DFT results

BuOH adsorbed on bare W(110) (undissociated, 0.88 molecules/nm²) was studied in vdW-DF2, where its d_min(O_ads-W_surf) equals 2.32 Å.